DFT results

Compound & Space group & System & Method & Result \\
\hline
RuAl$_2$ & Fddd, no. 70 & - & PET-OMat-S (machine-learned potential) & ΔE$_f$ -0.7 eV per atom \\
HfZr$_4$TiN$_6$ & Cm, no. 8 & biaxial ε$_∥$ = -3.6%, (100) plane & MACE-MPA-0 (machine-learned potential) & E(ε) − E(0) 47.51 meV atom⁻¹; average in-plane stress (σ$_{xx}$ + σ$_{yy}$)/2 (tensile > 0) -19.38 GPa \\
hexagonal WVP$_{2}$Cl$_{2}$ & P$\bar{6}$m2, No. 187 & on the lattice of WMoP2Cl2 & DFT-PBEsol & DOS within ~0.2 eV of E$_F$ 0.848 states/eV per atom \\
GeSSe & P3m1 & -2.4% biaxial strain in the (0001) plane & RPBE+D3 & calculated E$_g$ 0.0 eV \\